Calculated properties

## Mo4V (I4/m)
r2SCAN meta-GGA results
mass per unit volume: 9.505 g/cm^3
mean nearest-neighbour (NN) spacing: 2.693 Å
cell length a: 6.973 Å
lattice constant c: 3.124 Å
average distance from the V site to its 8 nearest neighbors: 2.693 Å

## SiC2N4 (Pn-3m), +2% biaxial strain in the (001) plane
HSE06 hybrid DFT results
mass per unit volume: 1.236 g/cm^3
mean nearest-neighbour (NN) spacing: 1.267 Å
minimum first-shell distance around C: 1.199 Å
distance from C to its farthest first-shell neighbor: 1.199 Å
ε⊥ (normal to the (001) plane): -4.399 %

## Au2NbZn (Fm-3m)
r2SCAN meta-GGA results
mass per unit volume: 13.60 g/cm^3
mean nearest-neighbour (NN) spacing: 2.798 Å
cell length a: 6.461 Å
average distance from the Au site to its 8 nearest neighbors: 2.798 Å

## V2CuGa (Ama2)
r2SCAN meta-GGA results
mass per unit volume: 7.362 g/cm^3
mean nearest-neighbour (NN) spacing: 2.390 Å
cell length a: 4.474 Å
lattice constant b: 6.832 Å
lattice constant c: 6.941 Å
average distance from the Cu site to its 14 nearest neighbors: 2.756 Å

## Ba2IKO6 (Fm-3m)
GGA-PBEsol results
mass per unit volume: 5.618 g/cm^3
mean nearest-neighbour (NN) spacing: 2.171 Å
cell length a: 8.593 Å
average distance from the K site to its 6 nearest neighbors: 2.411 Å

## Cl6GaSb (R-3)
r2SCAN meta-GGA results
mass per unit volume: 3.432 g/cm^3
mean nearest-neighbour (NN) spacing: 2.418 Å
cell length a: 6.274 Å
lattice constant c: 17.21 Å
average Cl-site bond length (first coordination sphere): 2.382 Å

## Cs2ZrI6 (Fm-3m)
GGA-PBEsol results
mass per unit volume: 4.848 g/cm^3
mean nearest-neighbour (NN) spacing: 3.119 Å
cell length a: 11.53 Å
average distance from the Zr site to its 6 nearest neighbors: 2.846 Å
measured: a = 11.613 Å (K2PtCl6 type)

## AlGa2InMn2 (Cm)
GGA-PBEsol results
mass per unit volume: 6.513 g/cm^3
mean nearest-neighbour (NN) spacing: 2.497 Å
cell length a: 10.73 Å
lattice constant b: 8.612 Å
lattice constant c: 8.637 Å
∠(a, c) of the conventional cell: 90.00 degrees